DFT-PBEsol predicts that the band of the Ir-O stretch of O bonded to Ir and Mo (one mode per cell) at the reacting site after the step MoO2Cl* → MoO2* + Cl* (earlier: MoO2Cl2 dissociates at its bond to Cl) on pristine Ir(111) (slab model with a cell area of 1.0 nm²) (remark: such values missed their lab check in r2SCAN+rVV10; the product may have lower forms) has a harmonic wavenumber of 374 cm-1.

r2SCAN+rVV10 gives a loss peak (mostly the antisymmetric N-H stretch of NH2 bonded to two Hf) in the infrared difference spectrum (after less before, reacting groups only, field normal to the surface, 20 cm-1 line width) of the step N-H* + HfCl4 → N-HfCl3* + HCl on aminated monoclinic HfO$_2$(001) covered with bridging NH$_2$ (3.8 per nm²) and bridging OH (3.8 per nm²) (slab model with a cell area of 1.1 nm²) (remark: such values missed their lab check in r2SCAN+rVV10; the product may have lower forms) a harmonic wavenumber of 3556 cm-1.